LAK ΔSCF on r2SCAN geometries gives a Zn atom (neighbours O at 1.94, 2.00 and 2.04 Å; H at 1.58 Å; nearest metal Zn at 2.95 Å; 1.58 Å from the defect) at interstitial H (charge -1; as H on metal; nearest metals Zn at 1.6 Å, In at 1.9 Å, Zn at 2.4 Å, Zn at 3.1 Å and Zn at 3.4 Å) in amorphous oxide of In and Zn in the atomic ratio 1:3 (remark: not checked against measurements; a learned potential made the glass; usually not the lowest form at this charge; without the cell's charged background, about 0.2 eV higher per unit of positive charge) a core-electron binding energy shift ΔCEBE of Zn 2p from the Zn mean in the defect-free film of 0.04 eV.